DFT results

AlCu₂GaO₄ (No. 12) was studied in DFT-r2SCAN, where its formation enthalpy equals -1.93 eV atom⁻¹.
Al₃B₅N₈ (No. 38) was studied in PBEsol+D3(BJ), where its formation enthalpy equals -0.96 eV atom⁻¹.
Within PET-OMat-S+D3(BJ) (machine-learned potential), Cd2ZnSeTe2 (P3m1) is found to have a formation enthalpy of -0.42 eV atom⁻¹.
Within DFT-PBEsol, AlAs₂Ga (No. 156) is found to have a formation enthalpy of -0.37 eV atom⁻¹.
S₂SnTa (No. 194) was studied in WC (remark: doubtful: it includes the strain energy of another functional's geometry), where its formation enthalpy equals -0.95 eV atom⁻¹.
YFe2 (P63/mmc) (spins ferromagnetic) was studied in DFT-r2SCAN (remark: doubtful), where its formation enthalpy equals 0.03 eV atom⁻¹.
Within PW91, FeS (Pnma) (remark: doubtful: it includes the strain energy of another functional's geometry) is found to have a formation enthalpy of -0.30 eV atom⁻¹. Measurements on FeS (α, iron-rich pyrrhotite) find a formation enthalpy of -100 kJ/mol.
germanium(IV) nitride (Ge₃N₄) (No. 220) was studied in SevenNet-0+D3(BJ) (machine-learned potential), where its formation enthalpy equals -0.18 eV atom⁻¹. In the lab, Ge3N4 (phase not stated) shows a formation enthalpy of -61.9 kJ/mol (298 K).
CoInNb₂S₂ (No. 6) was studied in DFT-PBE, where its formation enthalpy equals -0.47 eV atom⁻¹.
Within DFT-PBE, SnTe₂Zn (No. 166) (remark: doubtful: it includes the strain energy of another functional's geometry) is found to have a formation enthalpy of -0.20 eV atom⁻¹.
CrMnP₈ (No. 5) was studied in AM05, where its formation enthalpy equals -0.36 eV atom⁻¹.
lanthanum lutetium oxide (LaLuO₃) (No. 156) was studied in DFT-PBEsol, where its formation enthalpy equals -3.44 eV atom⁻¹.